DFT results

Compound, Symmetry, System, Theory, Remark, Calculated HOMO-LUMO gap [eV]
BaSi7P10, P1, "Ge substituting for P (site 3 of 10), 1 in 20", SOGGA, "doubtful: the moment doesn't fit the electron count, so bands are partly filled on this k-mesh", 0.000